Calculations on CpH on the Al/Ru-terminated RuAl(110) surface with detailed balance with unit sticking on RPBE//rev-vdW-DF2 (remark: the same calculation in rev-vdW-DF2 missed its lab check on binding energies) yield a log10(k_d/s⁻¹) for desorption at 200 °C of 9.7, a log10(k_d/s⁻¹) for desorption at 300 °C of 11.1 and a log10(k_d/s⁻¹) for desorption at 400 °C of 12.0.

Calculations on gaseous TiF4(NCMe) (name: (acetonitrile)tetrafluorotitanium) with CCSD(T)//ωB97X-D3(BJ) (remark: not checked against measurements; the ion may have a lower form) yield an AEA to a weakly bound anionic complex of fragments of 1.59 eV.

With r2SCAN molecular dynamics, we obtain for the recoil ejection of RuCl from the surface of initially bare Ru(0001), then modified (added Cl: 7.9 per nm²) (kick along the outward normal to the group fragment of 1 Ru and 1 Cl as a whole with ligands that it shared with its neighbours, which has 9 Ru-Ru, 2 Ru-Cl and 2 Cl-Ru bonds to the surface and whose Ru lies 2.09 Å below the highest atom, 0.76 nm² cell at 0 K, one trajectory after a recoil of 10.08 eV) a largest displacement in the slab (as the fragment of 1 Ru and 1 Cl comes clear) of 1.83 Å.

With HISS, we obtain for O interstitial near the Al2O3–Ge(001) interface (0.1 Å into the amorphous Al2O3 from interface 2, the lower (001) face of Ge against Al2O3, bonded to 1 Al + 2 Ge at charge 0, bonded to 2 Ge at charge -2, Fermi level at the VBM of Ge, against O2 molecules) (remark: one site in one model; includes a wider rearrangement of the stack; its rebonding leaves an atom further out short of a bond; the defect moves or rebonds away from this site; not converged with the cell's size; not checked against measurements) a formation energy, charge state -1 of 0.10 eV and a formation energy, charge state -2 of 0.79 eV.

Calculations on Ge_Zn in ZnSe (charge 0, atom: Se with 3 Zn at 2.44 Å and 1 Ge at 2.67 Å, 2.7 Å from the defect) with r2SCAN ΔSCF (remark: such values missed their lab check, which had only other elements) yield a Se 3d core-level shift relative to the perfect crystal of -0.33 eV, a Se 3d initial-state CLS vs. defect-free bulk of -0.12 eV and a ΔE_B(Se 3d) due to final-state effects (vs. the pristine host) of -0.21 eV.

Calculations on the ligand transfer F* + SiCl4 → Cl* + SiFCl3, which hands Cl to a top In atom (originally bonded to 3 O and 3 F) on fluorinated (111) surface of cubic bixbyite In2O3, 3.4 F atoms/nm² (in-plane supercell area: 1.78 nm2) with r2SCAN+rVV10 (remark: the reagent may bind far more strongly at the surface's O) yield a zero-point vibrational energy correction to the barrier from the adsorbed state of 0.01 eV and a zero-point energy contribution to the adsorption energy prior to reaction of 0.02 eV.

With DD-RSH-CAM, we obtain for Br_S in stibnite (Sb2S3) (4c Wyckoff site, 3 Sb neighbors, mean distance 2.75 Å) a minimum Br–Sb interatomic distance in charge state +1 of 2.89 Å, a bromine displacement from the lattice site in the +1 charge state of 0.08 Å, a minimum Br–Sb interatomic distance in charge state -1 of 2.67 Å and a bromine displacement from the lattice site in the -1 charge state of 0.12 Å.

Calculations on an O atom (bonded to 3 Ga at 1.81 to 1.89 Å) in non-crystalline In–Ga–Zn oxide with [In]:[Ga]:[Zn] = 1:3:2 (defect-free, melt-quenched sample 6) with r2SCAN with semicore states (remark: such values missed their lab check; a learned potential made the glass) yield a C_Q (e²qQ/h) of ¹⁷O of 5.92 MHz.

With r2SCAN ΔSCF on r2SCAN+rVV10 geometries, we obtain for a surface Ti atom (bonded to 5 O, and to N of the adsorbate; 1.5 Å below the adsorbate-free surface's top heavy atom) beside intact adsorbed NEt3 on hydroxyl-covered anatase TiO2(001) with a terminal OH density of 4.7 × 10¹⁴ cm⁻² (coverage = 0.78/nm2) (remark: the real surface's full reconstruction is left out; its calibration, in a metal, may not carry over; at best metastable, as a reacted form is lower; less sure for a transition metal in a compound) an E_B(Ti 2p3/2) (adsorbate-free surface E_vac = 0, calibrated to one experimental line) of 463.34 eV.

With rev-vdW-DF2//r2SCAN+rVV10, we obtain for PH3 on GaN(10-10) with OH on all top Ga sites and H on all top N sites, one per site (adsorbed without dissociation, 1.01/nm²) (remark: not checked against measurements) an E_slab+ads − E_slab − E_ads,free of -0.29 eV.

Calculations on monoclinic (P21/c) HfO2 with Ho on 12.5% of the cation sites and compensating vacancies on 3.12% of the O sites (stress-free, one quasi-random Hf28Ho4O62 cell) with HSE06 on r2SCAN+rVV10 geometries (remark: not checked against measurements; 4f levels left out) yield a calculated energy band gap (counting any defect levels) of 5.29 eV.

Calculations on the reaction Ag* + Cl* + HCOOH(g) → Ag(HCOO)* + HCl(g) at a top Ag atom (originally bonded to 4 Cl) on AgCl(100) facet (in-plane supercell area: 1.81 nm2) with RPBE//r2SCAN+rVV10 (remark: not checked against measurements; the whole slab distorted, so it may not be the real surface) yield a ligand-uptake reaction energy of 1.07 eV.

With r2SCAN+rVV10, we obtain for antipolar o-HfO2 (Pbca) with Sn substituted at 6.25% of the cation sites (epitaxial constraint: polar phase (001), biaxial strain 0%, orientation of lowest energy for this phase, 1 SQS, Hf30Sn2O64) (remark: not checked against measurements) a pseudocubic short-axis length of 4.995 Å, an intermediate pseudocubic lattice constant of 5.015 Å and a largest pseudocubic lattice parameter of 5.235 Å.

With r2SCAN, we obtain for S_Au in Au (remark: the same calculation in PBEsol missed its lab check) a triply degenerate eigenvalue of the elastic dipole tensor (> 0 for dilatation of the crystal) of 2.9 eV.

With r2SCAN, we obtain for Cu_N in hexagonal TaN [P-62m] a Bader charge on Cu of -1.13 e, an atomic magnetic moment of copper of 0 Bohr magnetons, a relaxation volume of 11.0 Å^3, a closest Cu-Ta contact of 2.23 Å and a closest Cu-N contact of 2.85 Å.

With ωB97M-V//ωB97X-D3(BJ), we obtain for the reaction Cr(CO)5(PH3)⁺(g) → Cr(CO)5⁺(g) + PH3(g) (remark: not checked against measurements; far from the other functionals; the double hybrid and the other functionals disagree; a ground state's spin is unsure) a ΔE_diss(0 K) of 1.60 eV.

Calculations on the etch step NF3(g) → F (on 1 Si) + NF2 (on 1 Ge) (NF3 breaking its N-F bond) on bare Si0.5Ge0.5(100), with buckled dimers (p(2×2)) (1.22 nm² cell) with HSE06-D3(BJ)//r2SCAN+rVV10 (remark: not checked against measurements; one random arrangement of the alloy) yield a barrier height ΔE‡ above the adsorbed pre-reaction complex of 0.27 eV, a transition-state energy relative to the separated reactants of 0.11 eV, an E_a,rev of 4.01 eV and an effective barrier (largest energy rise from an earlier to a later state along the pathway) of 0.27 eV.

With HSE06, we obtain for the (Ge_Zr–La_Zr) defect complex in monoclinic ZrO2 (charge 0, spin 1/2, about C1 symmetry, nucleus: La with 7 O at 2.24 to 2.52 Å, part of the defect, 4.46 Å from the atom with the most spin) (remark: a lower, rearranged state exists; the isotropic part lacks core polarization) a smallest-magnitude principal value of the HFC tensor A(¹³⁹La) of 40.6 MHz, a principal ¹³⁹La hyperfine coupling of second-largest magnitude of 41.0 MHz and a largest-magnitude principal value of the ¹³⁹La hyperfine tensor of 85.2 MHz.

With HSE06 on r2SCAN geometries, we obtain for an O atom (bonded to 2 In and 1 Ga; 3.41 Å from the defect) at an O vacancy holding two H (charge +2; as one H on metal and a hydroxyl; the missing O was bonded to 2 Ga; nearest metals Ga at 1.8 Å, Ga at 2.0 Å, Ga at 2.7 Å, In at 3.3 Å and In at 3.5 Å) in amorphous In-Ga-O with In:Ga = 1:2 (remark: such values missed their lab check; a learned potential made the glass) a C_Q (e²qQ/h) of ¹⁷O of 5.85 MHz.

Calculations on the (Ti_Hf–N_i) defect complex in monoclinic HfO2 (net spin moment: 1 μB for charge 0, 0 μB for charge -1) with HISS (remark: one charge is never the lowest (negative U)) yield a total mass-weighted distortion ΔQ (0/-1) of 3.35 amu^½ Å and a max. atomic displacement, 0/-1 of 0.27 Å.

Calculations on a free-standing (010) film of 6 cation layers cut from polar orthorhombic (Pca21) HfO2 (polar axis c, 2×1 cell, bare, doped with 1 Si for Hf per 53 Å² cell, dopants in the outermost cation layer at the face with the higher vacuum level before doping) with r2SCAN+rVV10 (remark: this method missed its lab check) yield a segregation energy relative to the film center (negative = favorable) of -1.371 eV per Si.

With PBEsol, we obtain for the band of the bend of OH bonded to Ga (the higher in wavenumber of 2 such; one mode per cell) at the reacting site after the step O-ZrCl3* + H2O → O-ZrCl2(OH)* + HCl (earlier: ZrCl4 binds at O-H and loses Cl as HCl) on amorphous InGaZnO4 surface carrying 6.9 × 10¹⁴ OH/cm² (slab model with a cell area of 1.2 nm²) (remark: not checked against measurements; one small patch, and a learned potential made the glass; other bonds also changed, which the equation doesn't show; the product may have lower forms) an IR intensity per cell with the field normal to the surface of 9.5 km/mol.

Calculations on F_O in hexagonal La2O3 [P-3m1] (O site with La coordination number 6 and average bond distance 2.73 Å, supercell moment 1 μB for charge 0, 0 μB for charge -1, metastable atomic arrangement for charge -1) with HSE06 (remark: such energies were too low in their lab check) yield a vertical photoionisation energy for electron release from charge state -1 of 0.92 eV.

With HSE06 on r2SCAN geometries, we obtain for a Ga atom (bonded to 4 O; 2.72 Å from the defect) at an O vacancy (charge +2; the missing O was bonded to 2 Ga and 1 Zn; nearest metals Ga at 1.8 Å, Zn at 1.9 Å, Ga at 2.7 Å, Ga at 2.7 Å and Ga at 3.4 Å) in amorphous In-Ga-Zn oxide (In:Ga:Zn = 2:1:1) (remark: such values missed their lab check; a learned potential made the glass) a ⁷¹Ga NMR quadrupolar coupling parameter C_Q of 33.3 MHz.